Simulation summary

[r²SCAN] AlCdSbTe (space group Pmn21): computed Eg = 1.47 eV